regular C-C bond with added 2 F near the interface of SiO2 on the polar faces of 4H-SiC (model 4), 1.1 Å deep in 4H-SiC, interface 1, Si-face (0001) 4H-SiC/SiO2 by HSE06 hybrid DFT (remark: one site in one model; the passivant doesn't stay bonded at the defect; the defect moves or rebonds away from this site; this method missed its lab check) → isotropic C-13 hyperfine coupling of the atom with the most spin (charge state +1) 90.6 MHz